## cubic scandium oxide, copper interstitial defect (Cu_i), under the most favourable growth conditions for the dopant, Δμ_Cu = 0 eV relative to the elemental phase
r2SCAN with HSE06 band edges results
remark: a lower state may be missing; the guest may have taken a host atom's site; not checked against measurements
formation energy with Fermi level at valence band top (charge -1): 9.55 eV

## α-alumina, substitutional platinum impurity at the aluminum site (Pt_Al), defects of charge +1, no scattering by free electrons or holes, mean over crystal directions
HSE06 (partly with r2SCAN force constants) + T-matrix and Boltzmann transport results
remark: the same calculation in r2SCAN missed its lab check on dopants that give free carriers; the defect's scattering is probably a little low
threshold defect concentration (lowering the lattice thermal conductivity at 300 K by 10%): 1.5e+19 cm⁻³
threshold defect concentration (lowering the lattice thermal conductivity at 300 K by 50%): 2.5e+20 cm⁻³

## amorphous WO3 surface bearing 4.1 OH groups per square nanometer, a model of the native oxide on W metal, bis(ethylcyclopentadienyl)ruthenium adsorbed on a full inhibitor layer of trimethoxy(propyl)silane (bound by Si(nPr)(OMe)3 + H* → SiC5H13O2* + CH4O; 2.0 per nm²), less one molecule per cell,, slab cell with a surface area of 1.46 nm²
r2SCAN+rVV10 results
remark: one patch of a glass that a learned potential made
shortest distance from the molecule's H to the surface's O: 2.47 Å
height of the precursor's Ru above the undisturbed layer's top heavy atom: -0.7 Å
net Bader charge of the adsorbed molecule: 0.14 e

## wurtzite gallium nitride, vacancy–cadmium complex (V_N–Cd_Ga), overall spin moment 1 μB when the defect charge is +1, 0 μB when it is 0
HISS + one-dimensional multiphonon theory with HSE06 coupling results
remark: one charge is never the lowest (negative U); other routes probably dominate; such values missed their lab check badly, and real capture can be far faster
direct multiphonon capture cross-section at 300 K (electron capture at charge +1): 1.4e-24 cm²